formula, symmetry, case, theory, remark, result
AsH₂Rb₄SbSn₂, #6, -, DFT (r2SCAN), -, mean electron effective mass 0.21 electron masses
GaI₄Na₃ (100), #139, slab thickness = 9.6 Å, hybrid DFT (HSE06), -, electron affinity 2.2 eV
Fe3RhCo2, P4/mmm, "(110) surface, 6.0 Å film", hybrid DFT (HSE06), -, calculated band gap 0.0 eV
AsAu₅Ba₂Sb₂, #115, -, hybrid DFT (HSE06), doubtful: it includes the strain energy of another functional's geometry, formation energy -0.5 eV per atom
Hf3Si2, P4/mbm, "Nb substituting for Hf (6-fold site), 2.78% Nb", DFT (r2SCAN), -, lattice constant a 6.996 Å; lattice constant c 3.650 Å; mean distance from the doped site to its 6 nearest neighbours 2.733 Å; change in volume per atom -0.419 %
B₆Ba₂O₁₂Pb, #148, "rubidium dopant on a barium site, on 1 of 4 sublattice sites", DFT (r2SCAN), -, net spin moment of the cell 1 μB; largest spin moment on one atom 0.218 μB
MgN₆Sc₅ (010), #12, slab thickness = 4.7 Å, PET-OMAD-S (machine-learned potential), -, surface energy 3.1 J/m²
Ca₃Co₄Si₄, #121, "antimony dopant on a silicon site, on 1 of 12 sublattice sites", SCAN+rVV10, -, density of states within about 0.4 eV of the Fermi level 0.516 states/eV per atom
Rb2YScS4, P-3m1, "(11-20) surface, 7.8 Å film", DFT (r2SCAN), -, electron affinity 2.1 eV
GaAlB2P4, Cm, "(010) surface, 5.2 Å film", optB88-vdW, doubtful: it includes the strain energy of another functional's geometry, surface energy 1.2 J/m²
AuMg₂Rh, #123, "neutral magnesium-on-rhodium antisite, 32-site supercell, all Δμ = 0 relative to the elemental phases", PET-OMAD-S (machine-learned potential), -, formation energy 1.0 eV
sinoite (N₂OSi₂), -, "ruthenium dopant on a silicon site, with 25% ruthenium", evGW0@r2SCAN, -, calculated widest gap near the Fermi level 2.398 eV; calculated gap between filled and empty levels 2.398 eV
AsBa₂GeN, #11, -, PET-MAD-S 1.6 (machine-learned potential), -, volume 27 Å³ per atom
AuBiIn, #12, -, hybrid DFT (HSE06), -, density of states within about 0.4 eV of the Fermi level 0.328 states/eV per atom
β-CuI, #164, "tellurium dopant on an iodine site, on 1 of 18 sublattice sites", DFT (LDA), doubtful, net spin moment of the cell 0.002 μB; largest spin moment on one atom 0.000 μB
In₅N₃P₂, #8, "lead dopant on an indium site (site 3 of 5), on 1 of 15 sublattice sites", hybrid DFT (HSE06), -, density of states within about 0.4 eV of the Fermi level 0.084 states/eV per atom
As₄Hf₃Sr, #194, "titanium dopant on a hafnium site (site 2 of 2), on 1 of 18 sublattice sites", DFT-PBEsol, -, substitution energy 0.4 eV
MgPb₄S₄Se, #44, -, revTPSS, -, calculated band gap 0.5 eV
TaWMo2Se8, Cm, "Nb substituting for Mo (site 1 of 2), 1 in 4", rVV10, -, substitution energy -0.6 eV
LaMgSi₂ (110), #141, slab thickness = 4.5 Å, DFT (r2SCAN), -, mean distance to the nearest neighbour 2.621 Å; distance between the film's outermost nuclei 3.019 Å; shortest distance between two atoms 2.291 Å
GeSiSn₂, #164, -, DFT-PBEsol, -, volume 28 Å³ per atom
Pd₅Zn₄Zr (110), #123, slab thickness = 8.5 Å, DFT-PBEsol, doubtful, density of states within about 0.2 eV of the Fermi level 0.516 states/eV per atom
ReSiTa, #157, "neutral rhenium-on-silicon antisite (6-fold site), 27 atoms per supercell", DFT (r2SCAN), -, mean outward shift of the defect site's first shell of neighbours 0.134 Å; largest shift of a host atom 0.219 Å
Sr4CuPd3, Pm, -, DFT-PBEsol, -, volume 32 Å³ per atom